Computed values

According to DFT (r2SCAN), the potassium zinc phosphide KZn₂P₂ (space group I4/mmm, tetragonal) has a heat of formation of -0.39 eV atom⁻¹. According to r2SCAN+rVV10, the cesium magnesium bromide Cs₂MgBr₄ (space group Pnma, orthorhombic) has a heat of formation of -1.93 eV atom⁻¹. According to HSEsol, the rubidium arsenide RbAs (space group P3₁21, trigonal) has a heat of formation of -0.43 eV atom⁻¹. At the hybrid DFT (HSE06) level, Ba2Ag(PO4)2 (space group C2/m) shows a heat of formation of -2.48 eV atom⁻¹. According to DFT (r2SCAN), KBe₄SbO₇ (space group P3m1, trigonal) has a heat of formation of -2.43 eV atom⁻¹. According to r2SCAN+rVV10, cubic Hf₃N₄ (space group I4̄3d, cubic) has a heat of formation of -1.88 eV atom⁻¹. According to r2SCAN+rVV10, Sc3SeBr7 (space group P3m1) has a heat of formation of -1.94 eV atom⁻¹. According to DFT (r2SCAN), Ga2Si2O7 (space group C2/m) (no spin) has a heat of formation of -2.54 eV atom⁻¹.